Computed values

1. ZrO2(-111) (monoclinic, fluorinated surface, 18.0 F/nm²), reaction Zr(CH3)3* + F* + CH4(g) → Zr(CH3)4* + HF(g) at a top Zr atom (originally bonded to 6 F; already out on the surface, 6.4 Å from its lattice site), on a reconstructed surface, cell area 1.33 nm²: RPBE//r2SCAN+rVV10 (remark: not checked against measurements; the surface has many rebuilt forms, and lower ones may exist; the surface is metastable, as it has a lower form) reaction energy of the ligand uptake step 3.28 eV
2. amorphous multicomponent oxide with In, Ga and Zn cations in a mole ratio of 1:3:6, O atom (bonded to 4 Zn at 1.93 to 2.04 Å) (the lower in coupling of 2 such), quenched structure 6, no defects: r2SCAN with semicore states (remark: such values missed their lab check; a learned potential made the glass) ¹⁷O quadrupolar coupling constant C_Q 0.88 MHz
3. monoclinic hafnium oxide (P2_1/c, monoclinic), complex formed by nitrogen on the oxygen site and barium on the hafnium site (N_{O}–Ba_{Hf}), charge +3, on the O site with 3 Hf at 2.04 to 2.14 Å, atom: Ba with 9 O at 2.31 to 3.19 Å and 1 N at 2.82 Å, part of the defect: r2SCAN ΔSCF (remark: such values missed their lab check, which had only other elements) Ba 3d core-level shift with respect to Ba_Hf in the -2 charge state 3.15 eV, initial-state Ba 3d binding-energy shift with respect to the Ba_Hf defect with charge -2 3.24 eV, final-state contribution to the Ba 3d core-level shift relative to Ba on the Hf site in charge state -2 -0.09 eV
4. cubic gallium phosphide, gallium-on-phosphorus antisite defect (Ga_{P}), charge +1, spin 3/2, about Td symmetry, nucleus: Ga with 4 Ga at 2.54 to 2.56 Å, part of the defect and with the most spin: r2SCAN on HSE06 geometries (remark: the ground state is unsure) atomic spin population (Voronoi partitioning) 0.830 electrons